Computed values

Calculations on the Sc-Cu pair (Sc_Hf–Cu_i) in monoclinic HfO2 (space group #14) (charge +2) with r2SCAN (remark: such values missed their lab check) yield an initial-state O 1s core-level binding energy shift relative to the pristine crystal for an atom 3.0 Å from the defect center of 0.34 eV, an initial-state O 1s core-level binding energy shift relative to the pristine crystal for an atom 3.2 Å from the defect center of 0.27 eV, an initial-state O 1s core-level binding energy shift relative to the pristine crystal for an atom 3.6 Å from the defect center of 0.51 eV, an initial-state O 1s core-level binding energy shift relative to the pristine crystal for an atom 4.1 Å from the defect center of 0.51 eV and an initial-state O 1s core-level binding energy shift relative to the pristine crystal for an atom 5.4 Å from the defect center of 0.60 eV.
Calculations on a vacancy of O next to a vacancy of O in rhombohedral LaAlO3 (space group R-3c) (charge +2) with r2SCAN (remark: such values missed their lab check) yield an O 1s core-electron binding energy shift ΔCEBE referenced to defect-free bulk (initial-state model, mean of 2 atoms at a distance of 2.3 Å from the defect centre) of 0.34 eV, an O 1s core-electron binding energy shift ΔCEBE referenced to defect-free bulk (initial-state model, mean of 2 atoms at a distance of 3.0 Å from the defect centre) of 0.52 eV, an initial-state O 1s core-level binding energy shift relative to the pristine crystal for an atom 3.1 Å from the defect center of 0.41 eV, an initial-state O 1s core-level binding energy shift relative to the pristine crystal for an atom 3.3 Å from the defect center of 0.49 eV, an initial-state O 1s core-level binding energy shift relative to the pristine crystal for an atom 3.4 Å from the defect center of 0.46 eV and an O 1s core-electron binding energy shift ΔCEBE referenced to defect-free bulk (initial-state model, mean of 2 atoms at a distance of 3.5 Å from the defect centre) of 0.45 eV.
Calculations on Au on Zr's site in monoclinic ZrO2 (space group P21/c) (charge +1) with r2SCAN (remark: such values missed their lab check) yield an initial-state O 1s core-level binding energy shift relative to the pristine crystal for an atom 2.9 Å from the defect center of -0.46 eV, an initial-state O 1s core-level binding energy shift relative to the pristine crystal for an atom 3.5 Å from the defect center of 0.20 eV, an initial-state O 1s core-level binding energy shift relative to the pristine crystal for an atom 3.7 Å from the defect center of 0.23 eV and an initial-state O 1s core-level binding energy shift relative to the pristine crystal for an atom 4.3 Å from the defect center of 0.33 eV.
With r2SCAN, we obtain for the F-Si pair (F_O–Si_Y) in cubic Y2O3 (space group #206) (charge -2, on the Y site with 6 O at 2.25 to 2.33 Å) (remark: such values missed their lab check) an initial-state O 1s core-level binding-energy shift relative to the perfect crystal (single atom 4.3 Å from the defect center, lower value of the 2 inequivalent sites at that distance) of -0.65 eV, an initial-state O 1s core-level binding energy shift relative to the pristine crystal for an atom 4.3 Å from the defect center (higher value of 2 inequivalent site types at that distance) of -0.59 eV and an initial-state O 1s core-level binding energy shift relative to the pristine crystal for an atom 5.7 Å from the defect center of -0.64 eV.
Calculations on Ga on Al's site next to La on Al's site in α-Al2O3 (space group R-3c) (charge 0) with r2SCAN (remark: such values missed their lab check) yield an initial-state O 1s core-level binding energy shift relative to the pristine crystal for an atom 1.1 Å from the defect center of -0.19 eV, an initial-state O 1s core-level binding energy shift relative to the pristine crystal for an atom 2.0 Å from the defect center of -0.37 eV, an initial-state O 1s core-level binding energy shift relative to the pristine crystal for an atom 2.1 Å from the defect center of -0.42 eV, an initial-state O 1s core-level binding energy shift relative to the pristine crystal for an atom 2.4 Å from the defect center of 0.19 eV, an initial-state O 1s core-level binding energy shift relative to the pristine crystal for an atom 2.8 Å from the defect center of -0.13 eV and an initial-state O 1s core-level binding energy shift relative to the pristine crystal for an atom 2.9 Å from the defect center of -0.47 eV.
With r2SCAN, we obtain for the Zr-O pair (Zr_La–O_i) in hexagonal La2O3 (charge +1, on the O site with 6 La at 2.73 Å) (remark: such values missed their lab check) an initial-state O 1s core-level binding energy shift relative to the pristine crystal for an atom 3.1 Å from the defect center of 0.38 eV, an initial-state O 1s core-level binding energy shift relative to the pristine crystal for an atom 3.5 Å from the defect center of 0.06 eV, an initial-state O 1s core-level binding energy shift relative to the pristine crystal for an atom 3.6 Å from the defect center of -0.04 eV, an initial-state O 1s core-level binding energy shift relative to the pristine crystal for an atom 3.8 Å from the defect center of 0.12 eV and an initial-state O 1s core-level binding energy shift relative to the pristine crystal for an atom 4.5 Å from the defect center of 0.09 eV.
With r2SCAN, we obtain for the Al-Ta pair (Al_Hf–Ta_Hf) in ordered Hf0.5Zr0.5O2 (space group #7) (polar orthorhombic phase, Hf and Zr in alternate (001) planes, charge 0) (remark: such values missed their lab check) an initial-state O 1s core-level binding energy shift relative to the pristine crystal for an atom 2.9 Å from the defect center of 0.27 eV, an initial-state O 1s core-level binding energy shift relative to the pristine crystal for an atom 3.0 Å from the defect center of 0.30 eV, an initial-state O 1s core-level binding energy shift relative to the pristine crystal for an atom 3.2 Å from the defect center of -0.20 eV, an initial-state O 1s core-level binding energy shift relative to the pristine crystal for an atom 3.3 Å from the defect center of -0.02 eV, an initial-state O 1s core-level binding energy shift relative to the pristine crystal for an atom 3.5 Å from the defect center of 0.04 eV and an initial-state O 1s core-level binding-energy shift relative to the perfect crystal (single atom 3.7 Å from the defect center, lower value of the 2 inequivalent sites at that distance) of -0.21 eV.
Calculations on the Ga-K pair (Ga_Si–K_i) in α-quartz SiO2 (charge 0) with r2SCAN (remark: such values missed their lab check) yield an initial-state O 1s core-level binding energy shift relative to the pristine crystal for an atom 1.5 Å from the defect center of -0.87 eV, an initial-state O 1s core-level binding energy shift relative to the pristine crystal for an atom 1.6 Å from the defect center of -0.77 eV, an initial-state O 1s core-level binding energy shift relative to the pristine crystal for an atom 2.5 Å from the defect center of -0.93 eV, an initial-state Si 2p core-level binding energy shift relative to the pristine crystal for an atom 2.8 Å from the defect center of -0.29 eV, an initial-state Si 2p core-level binding energy shift relative to the pristine crystal for an atom 2.9 Å from the defect center of -0.44 eV and an initial-state O 1s core-level binding energy shift relative to the pristine crystal for an atom 3.0 Å from the defect center of 0.11 eV.
Calculations on the Li-Ti pair (Li_Mg–Ti_Mg) in MgO (space group #225) (charge +1) with r2SCAN (remark: such values missed their lab check) yield an initial-state O 1s core-level binding energy shift relative to the pristine crystal for an atom 1.4 Å from the defect center of 1.38 eV, an initial-state O 1s core-level binding energy shift relative to the pristine crystal for an atom 1.5 Å from the defect center of 1.38 eV, an O 1s core-electron binding energy shift ΔCEBE referenced to defect-free bulk (initial-state model, mean of 2 atoms at a distance of 2.5 Å from the defect centre) of 1.44 eV, an O 1s core-electron binding energy shift ΔCEBE referenced to defect-free bulk (initial-state model, mean of 2 atoms at a distance of 2.6 Å from the defect centre) of -0.03 eV, a mean O 1s BE shift vs. defect-free bulk in the initial-state approximation (2 atoms 3.3 Å from the defect centre, lower-valued of 2 groups at this distance) of -0.07 eV and an oxygen 1s initial-state chemical shift in binding energy, referenced to the perfect lattice and averaged over the 2 atoms in the higher-valued of 2 distinct sets lying 3.3 Å from the centre of the defect of 1.21 eV.
With r2SCAN, we obtain for the F-N pair (F_O–N_O) in tetragonal SnO (charge 0) (remark: such values missed their lab check) an O 1s core-electron binding energy shift ΔCEBE referenced to defect-free bulk (initial-state model, mean of 2 atoms at a distance of 2.9 Å from the defect centre) of 0.01 eV, an O 1s core-electron binding energy shift ΔCEBE referenced to defect-free bulk (initial-state model, mean of 2 atoms at a distance of 3.1 Å from the defect centre) of -0.01 eV, an initial-state O 1s core-level binding energy shift relative to the pristine crystal for an atom 4.0 Å from the defect center of 0.04 eV, an initial-state O 1s core-level binding energy shift relative to the pristine crystal for an atom 4.2 Å from the defect center of -0.08 eV, an O 1s core-electron binding energy shift ΔCEBE referenced to defect-free bulk (initial-state model, mean of 2 atoms at a distance of 4.8 Å from the defect centre) of 0.13 eV and an O 1s core-electron binding energy shift ΔCEBE referenced to defect-free bulk (initial-state model, mean of 2 atoms at a distance of 4.9 Å from the defect centre) of -0.11 eV.
With r2SCAN, we obtain for the Ag-In pair (Ag_Zn–In_Zn) in wurtzite ZnO (space group #186) (charge 0) (remark: such values missed their lab check) an initial-state O 1s core-level binding energy shift relative to the pristine crystal for an atom 1.4 Å from the defect center of -0.07 eV, an initial-state O 1s core-level binding energy shift relative to the pristine crystal for an atom 2.3 Å from the defect center of 0.55 eV, an O 1s core-electron binding energy shift ΔCEBE referenced to defect-free bulk (initial-state model, mean of 2 atoms at a distance of 2.7 Å from the defect centre) of -0.53 eV, an O 1s core-electron binding energy shift ΔCEBE referenced to defect-free bulk (initial-state model, mean of 2 atoms at a distance of 3.3 Å from the defect centre) of 0.47 eV, an initial-state O 1s core-level binding energy shift relative to the pristine crystal for an atom 3.8 Å from the defect center of -0.52 eV and an initial-state O 1s core-level binding energy shift relative to the pristine crystal for an atom 4.6 Å from the defect center of 0.26 eV.
Calculations on the Hf-H pair (Hf_Ge–H_i) in hexagonal GeO2 (charge +1) with r2SCAN (remark: such values missed their lab check) yield an initial-state O 1s core-level binding energy shift relative to the pristine crystal for an atom 3.0 Å from the defect center of 0.66 eV, an initial-state O 1s core-level binding energy shift relative to the pristine crystal for an atom 3.2 Å from the defect center of 1.07 eV, an initial-state O 1s core-level binding energy shift relative to the pristine crystal for an atom 3.4 Å from the defect center of 0.90 eV, an initial-state Ge 2p core-level binding energy shift relative to the pristine crystal for an atom 3.5 Å from the defect center of 0.74 eV, an initial-state O 1s core-level binding energy shift relative to the pristine crystal for an atom 3.6 Å from the defect center of 0.79 eV and an initial-state Ge 2p core-level binding energy shift relative to the pristine crystal for an atom 3.7 Å from the defect center of 0.74 eV.